{"compound": "triclinic PbSn₅SeS₅", "space_group": "#1", "method": "PBE0-1/3", "remark": "doubtful: it includes the strain energy of another functional's geometry", "energy of mixing from PbSn5Se6 and PbSn5S6 in the C2/m structure [meV/atom]": 1.973}